Simulation summary

Calculations on BaSn₂Te₃ (P3̄m1) (P3̄m1 ordering, 17% unlike pairs) with r2SCAN0 yield a calculated energy gap of 1.43 eV. Calculations on V4Nb2MoWTe16 (Amm2) with HSE yield a calculated energy gap of 0.00 eV. With vdW-DF2, we obtain for La₂NiCu (P2₁/m) a calculated energy gap of 0.00 eV. Calculations on SrPbMo₂O₈ (I4̄) (+1.6% [001] uniaxial strain) with HSE yield a calculated energy gap of 4.42 eV. Calculations on thortveitite (Sc₂Si₂O₇) (at 10 GPa) with r2SCANh yield a calculated energy gap of 6.24 eV. As measured, unstrained KTaO3 (perovskite, Pm-3m) has a band gap of 3.5 eV. With DD-PBE0, we obtain for cubic KTaO₃ ((110)-plane biaxial strain: -2%) a calculated energy gap of 3.64 eV. With r²SCAN, we obtain for indium β-alumina (InAl₁₁O₁₇) ((101̄0)-plane biaxial strain: -1%) a calculated energy gap of 4.05 eV. With HSE, we obtain for In₃Y₄BN₈ (P3m1) a calculated energy gap of 0.95 eV. Calculations on Mg₂CoCu₃O₆ (Pm) (parallel (FM) spin order) with GGA-PBEsol yield a calculated energy gap of 0.00 eV. Calculations on Mo₄Se₂TeS₅ (Cm) (cell parameters taken from Zr₄Se₂TeS₅) with HSE yield a calculated energy gap of 0.00 eV. Calculations on YScCu₂O₄ (P3̄m1) ((0001)-plane biaxial strain: -2.4%) with HSE yield a calculated energy gap of 3.95 eV. With HSE06+D3, we obtain for HfSnS4 (C2/m) a calculated energy gap of 1.10 eV.